First-principles data

HISS gives an O vacancy with added 2 H near the interface of amorphous SiO2 on amorphous InGaZnO4 (5.6 Å into the amorphous SiO2 from interface 2) (remark: one site in one model; shallow levels aren't counted; the passivant doesn't stay bonded at the defect; includes a wider rearrangement of the stack; its depth differs with its charge) a stable defect charge at E_F − E_V = 0, with E_V that of a-InGaZnO4 of 4 e and a q at E_F = E_CBM of amorphous InGaZnO4 of 0.00 e.
HSE06 predicts that an O vacancy with added 2 F near the interface of amorphous HfO2 on amorphous InGaZnO4 (5.7 Å into the amorphous HfO2 from interface 1) (remark: one site in one model; shallow levels aren't counted; includes a wider rearrangement of the stack) has a stable defect charge at E_F − E_V = 0, with E_V that of a-InGaZnO4 of 2 e and a q at E_F = E_CBM of amorphous InGaZnO4 of 0.00 e.
HISS gives O vacancy with added N near the amorphous Al2O3/amorphous InGaZnO4 interface (a-InGaZnO4 side of interface 2, d = 2.5 Å) (remark: one site in one model; shallow levels aren't counted; the defect moves or rebonds away from this site; includes a wider rearrangement of the stack; a more oxidized form may be more stable) a stable defect charge at E_F − E_V = 0, with E_V that of a-InGaZnO4 of 5 e.